Computed values

w-aluminium nitride, complex formed by the nitrogen vacancy and substitutional magnesium on the aluminum site, charge +1, spin 1/2, about Cs symmetry, nucleus: Al with 3 N at 1.82 to 1.83 Å, 3.6 Å from the atom with the most spin by HSE06 hybrid DFT (remark: the isotropic part lacks core polarization) -> aluminum-27 A-tensor principal value closest to zero 0.95 MHz, principal ²⁷Al hyperfine coupling of second-largest magnitude -11.5 MHz, largest-magnitude principal component of A(²⁷Al) -11.5 MHz